{"compound": "ordered NiGe₀.₅Si₀.₅(001) surface", "space_group": "P2₁/m, No. 11", "system": "film thickness 17.0 Å", "method": "rev-vdW-DF2", "D(E) averaged from about 0.2 eV below to about 0.2 eV above EF [states/eV per atom]": 0.348}
{"compound": "ordered RbAuI₁.₅Cl₁.₅", "space_group": "P1, No. 1", "method": "r²SCAN", "harmonic mean of the directional hole effective masses [m_e]": 0.196, "mixing enthalpy with respect to C2/m RbAuI₃ and C2/m RbAuCl₃ [meV atom⁻¹]": 6.994}
{"compound": "MgSn2Ge3O6", "system": "sheet", "method": "PBEsol", "remark": "doubtful", "VBM depth below vacuum [eV]": 5.35}
{"compound": "MgSnGe₂O₄", "system": "2D sheet", "method": "PBEsol", "highest phonon frequency at q = 0 for the cell used in the calculation [1/cm]": 621.4}
{"compound": "copper tin oxide (CuSnO₂)", "space_group": "P4mm, No. 99", "system": "2D sheet, 2-layer-thick film", "method": "LDA", "remark": "doubtful", "work function Φ [eV]": 5.47}
{"compound": "manganese boride (MnB₂)", "space_group": "P6/mmm, No. 191", "system": "Ti_Mn defect, site fraction 1/8", "method": "revTPSS", "D(E) averaged from about 0.4 eV below to about 0.4 eV above EF [states/eV per atom]": 0.300, "spin polarization near the Fermi level [%]": -14.47, "M_tot per cell [μ_B]": 2.749, "maximum site-projected spin moment [μ_B]": 2.324}
{"compound": "CuAl3", "space_group": "P-3m1", "system": "neutral Al vacancy (next to 9 Al and 3 Cu), 36-atom cell, Cu-rich", "method": "PET-OMat-S (machine-learned potential)", "formation energy [eV]": 0.60}
{"compound": "bcc Fe(111) surface", "system": "film thickness 6.4 Å", "method": "RPBE", "net magnetization [μB per atom]": 2.39}
{"compound": "zirconium oxide (ZrO₂)", "space_group": "P4₂/nmc, No. 137", "system": "(100) slab, film thickness 9.0 Å", "lab value": "ZrO2 (phase not stated): electron affinity 2.4 eV", "method": "HSE06@PBE", "conduction band minimum below the vacuum level [eV]": 1.38}
{"compound": "Ge3Si3N8", "space_group": "P-6", "system": "In substituting for Si, 1 in 6", "method": "PBE", "remark": "doubtful", "ΔE_sub [eV]": 5.17}
{"compound": "ordered Ba₀.₂₅Ca₀.₇₅TiO₃", "space_group": "Im-3m, No. 229", "method": "PBE0", "remark": "doubtful: it includes the strain energy of another functional's geometry", "mixing enthalpy with respect to Pm-3m BaTiO₃ and Pm-3m CaTiO₃ [meV atom⁻¹]": 9.060}
{"compound": "Ru2PtNi", "space_group": "Pmmm", "method": "PBEsol", "D(E) averaged from about 0.2 eV below to about 0.2 eV above EF [states/eV per atom]": 1.425, "avg. Fermi velocity vF [10⁵ m/s]": 2.994}
{"compound": "yttrium tantalum oxide (YTaO₄)", "space_group": "P2₁, No. 4", "system": "(100) slab, film thickness 5.1 Å", "method": "HSE06@PBE", "VBM depth below vacuum [eV]": 7.92}
{"compound": "ordered PbS₀.₈Te₀.₂(110) surface", "space_group": "I4/m, No. 87", "system": "film thickness 6.7 Å", "method": "PET-OMat-S (machine-learned potential)", "surface energy σ [J/m^2]": 0.28}
{"compound": "InSb-I(110) surface", "system": "film thickness 7.0 Å", "method": "PBE", "surface energy σ [J/m^2]": 0.38}
{"compound": "In₅NAs₄", "space_group": "Cm, No. 8", "system": "V_As× defect (site 4 of 4), 30-site supercell", "method": "r²SCAN", "mean outward relaxation of the nearest neighbours around the defect [Å]": -0.200, "largest displacement of a host atom [Å]": 0.406}